First-principles data

Li2CoCl4 in Cmmm (+1.6% uniaxial strain along [100]) was studied in GGA-PBEsol, where its lowest zone-centre optic mode frequency (negative when imaginary) equals 87.21 cm-1. Within GGA-PBEsol, CeB6 in Pm-3m is found to have a lowest zone-centre optic mode frequency (negative when imaginary) of 177.3 cm-1. SbSBr in Pnma, #62 was studied in PBE+D3(BJ), where its lowest zone-centre optic mode frequency (negative when imaginary) equals 30.82 cm-1, its mean high-frequency relative permittivity equals 8.800 and its directionally averaged long-wavelength refractive index equals 2.966. HfFe2C in Fm-3m, #225 was studied in MACE-MPA-0 (machine-learned potential), where its lowest zone-centre optic mode frequency (negative when imaginary) equals -362.8 cm-1.